First-principles data

When Immm CsS(101) on R-3m NaInSe2(10-11) is calculated with r²SCAN+rVV10, the work of interfacial separation is 0.35 J/m², the shortest film–substrate distance is 2.70 angstrom and the interface dipole (ID) is -1.21 eV.
When the CrB(111) [Cmcm]/Sc2Se3(001) [Fddd] interface is calculated with r²SCAN+rVV10 (remark: this method failed a lab check: work of separation), the work of interfacial separation is 1.12 J/m².